First-principles data

a ZnAl2Te4(100)/MoSe2(0001) stack was studied in r2SCAN+rVV10, where its work of separation W_sep equals 0.155 J m⁻², its shortest film–substrate distance equals 3.62 angstrom and its interface dipole barrier equals -0.0900 eV.
Cmcm VB(010) on Fm-3m Cu(111) was studied in r2SCAN+rVV10, where its work of separation W_sep equals 4.14 J m⁻², its shortest film–substrate distance equals 2.05 angstrom and its interfacial contact potential equals 0.413 eV.
Within r2SCAN+rVV10, a t-ZrO2(001)/In2O3(100) stack, coincidence cell 2 is found to have a work of separation W_sep of 1.70 J m⁻², a shortest film–substrate distance of 2.15 angstrom and an interface dipole barrier of -0.511 eV.
Within r2SCAN+rVV10, an YI3(0001)/cubic GeTe(111) stack is found to have a work of separation W_sep of 0.259 J m⁻², a shortest film–substrate distance of 3.63 angstrom and an interface dipole barrier of -0.333 eV.
a TbZn(100)/TiC(100) stack was studied in r2SCAN+rVV10, where its work of separation W_sep equals 2.65 J m⁻², its shortest film–substrate distance equals 2.47 angstrom and its interfacial contact potential equals -1.34 eV.
an AgAlSe2(101)/GaP(100) stack was studied in r2SCAN+rVV10, where its work of separation W_sep equals 0.794 J m⁻², its shortest film–substrate distance equals 2.32 angstrom and its interface dipole barrier equals 0.485 eV.
Within r2SCAN+rVV10, a ZrRu(110)/LuNiSb(110) stack (remark: this method failed a lab check: work of separation) is found to have a work of separation W_sep of 3.37 J m⁻².
Within r2SCAN+rVV10, a VN(100)/Co2MnGa(100) stack is found to have a work of separation W_sep of 5.00 J m⁻², a shortest film–substrate distance of 1.88 angstrom and an interfacial contact potential of -0.507 eV.
Ru(0001) in contact with W-terminated WC(0001) was studied in r2SCAN+rVV10, where its work of separation W_sep equals 5.85 J m⁻², its work of adhesion (capped at twice the metal surface energy) equals 5.85 J m⁻², its wetting angle equals 36.4 ° and its metal–substrate distance equals 2.26 angstrom.
a Pt3Ge2(100)/K2PtS2(001) stack was studied in r2SCAN+rVV10 (remark: this method failed a lab check: work of separation), where its work of separation W_sep equals 1.13 J m⁻².
Within r2SCAN+rVV10, P42/mnm RuO2(101) on P-3m1 Nd2O2Se(0001) (remark: this method failed a lab check: work of separation) is found to have a work of separation W_sep of 1.73 J m⁻².
Within r2SCAN+rVV10, a WP2(010)/LaSn3(100) stack is found to have a work of separation W_sep of 1.50 J m⁻², a shortest film–substrate distance of 2.63 angstrom and an interfacial contact potential of 1.75 eV.
Within r2SCAN+rVV10, a TiAl(101)/Ag(111) stack is found to have a work of separation W_sep of 2.82 J m⁻², a shortest film–substrate distance of 2.77 angstrom and an interfacial contact potential of -0.0486 eV.
R-3c AlF3(01-12) on I-42m NiSi3P4(102) was studied in r2SCAN+rVV10, where its work of separation W_sep equals 0.563 J m⁻², its shortest film–substrate distance equals 1.75 angstrom and its interface dipole barrier equals 1.12 eV.
Within r2SCAN+rVV10, Pnma SrHfO3(101) on P42/nmc HfO2(001) is found to have a work of separation W_sep of 1.81 J m⁻², a shortest film–substrate distance of 2.00 angstrom and an interface dipole barrier of -0.766 eV.
Within r2SCAN+rVV10, a Cr2O3(0001)/MgS(100) stack, coincidence cell 2 is found to have a work of separation W_sep of 0.719 J m⁻², a shortest film–substrate distance of 2.14 angstrom and an interface dipole barrier of -1.32 eV.
a hexagonal NbN(10-11)/Ti5Se4(110) stack was studied in r2SCAN+rVV10, where its work of separation W_sep equals 2.22 J m⁻², its shortest film–substrate distance equals 2.18 angstrom and its interfacial contact potential equals -0.115 eV.
a V2AlC(0001)/HoMg(100) stack, coincidence cell 3 was studied in r2SCAN+rVV10, where its work of separation W_sep equals 3.08 J m⁻², its shortest film–substrate distance equals 2.74 angstrom and its interfacial contact potential equals 1.88 eV.
a hexagonal GaN(10-10)/SnO2(110) stack was studied in r2SCAN+rVV10, where its work of separation W_sep equals 1.46 J m⁻², its shortest film–substrate distance equals 1.84 angstrom and its interface dipole barrier equals -0.987 eV.
Within r2SCAN+rVV10, P21/m HfSe3(001) on C2/c YNbO4(010) is found to have a work of separation W_sep of 0.348 J m⁻², a shortest film–substrate distance of 3.15 angstrom and an interface dipole barrier of -0.281 eV.
Within r2SCAN+rVV10, a HfS2(0001)/SnO(001) stack is found to have a work of separation W_sep of 0.233 J m⁻², a shortest film–substrate distance of 3.67 angstrom and an interface dipole barrier of 0.911 eV.
a BaI2(100)/LiBr(100) stack was studied in r2SCAN+rVV10, where its work of separation W_sep equals 0.235 J m⁻², its shortest film–substrate distance equals 2.85 angstrom and its interface dipole barrier equals 0.633 eV.
the FeI2 homobilayer was studied in r2SCAN+rVV10, where its ideal work of separation equals 0.219 J m⁻², its interlayer shear stiffness equals 9.48 GPa/nm and its gap between the layers' outermost nuclei equals 3.55 angstrom.
a Sn(101)/triclinic HfZrO4(110) [baddeleyite (110)] stack was studied in r2SCAN+rVV10 (remark: this method failed a lab check: work of separation), where its work of separation W_sep equals 0.786 J m⁻².
a cubic SrZrO3(100)/InP(100) stack, coincidence cell 2 was studied in r2SCAN+rVV10, where its work of separation W_sep equals 1.28 J m⁻², its shortest film–substrate distance equals 2.11 angstrom and its interface dipole barrier equals -0.659 eV.
Within r2SCAN+rVV10, a BaAg5(11-21)/WTe2(001) stack is found to have a work of separation W_sep of 0.818 J m⁻², a shortest film–substrate distance of 2.88 angstrom and an interfacial contact potential of -1.36 eV.
Within r2SCAN+rVV10, I-42d CuGaTe2(110) on P63/mmc WSe2(0001) is found to have a work of separation W_sep of 0.223 J m⁻², a shortest film–substrate distance of 3.58 angstrom and an interface dipole barrier of -0.0449 eV.
P4/mmm TiAl(110) on F-43m TiPtGe(110) was studied in r2SCAN+rVV10 (remark: this method failed a lab check: work of separation), where its work of separation W_sep equals 3.24 J m⁻².
Within r2SCAN+rVV10, a CaHI(001)/ilmenite-type CaSnO3(0001) stack is found to have a work of separation W_sep of 0.268 J m⁻², a shortest film–substrate distance of 3.29 angstrom and an interface dipole barrier of 0.520 eV.
Within r2SCAN+rVV10, an Ir(111)/hexagonal MoTe2(0001) stack (remark: this method failed a lab check: work of separation) is found to have a work of separation W_sep of 1.36 J m⁻².
a ZnTe(110)/rhombohedral Al2O3(0001) stack was studied in r2SCAN+rVV10, where its work of separation W_sep equals 0.519 J m⁻², its shortest film–substrate distance equals 1.94 angstrom and its interface dipole barrier equals 0.353 eV.
Within r2SCAN+rVV10, Ta(110) in contact with tetragonal zirconia-type ZrO2(101) (remark: this method failed a lab check: a work of adhesion's change between two substrates) is found to have a work of separation W_sep of 2.40 J m⁻², a work of adhesion (capped at twice the metal surface energy) of 2.40 J m⁻² and a wetting angle of 99.2 °.